DFT results

We ran r2SCAN-L on VPtS3Te (P3m1) and found that its total magnetic moment per atom is 0.21 μB/atom.

We ran DFT-HSE06 on ordered Mg₀.₂₅Cd₀.₅Zn₀.₂₅S₀.₂₅Te₀.₇₅ (#38) and found that its calculated band gap is 1.21 eV.

When Ga₂AlPAs₂ (#119) (-0.8% equibiaxial strain in (001)) is calculated with PET-OMAD-S (machine-learned potential), the energy relative to the unstrained structure is 0.909 meV atom⁻¹ and the mean biaxial stress (tension positive) is -0.842 GPa.

We ran DFT-r2SCAN on Au4SnSb (P4mm) (remark: doubtful: it relaxed to a cell whose proportions differ from the given one's by over 8%) and found that its K_0 is 98 GPa.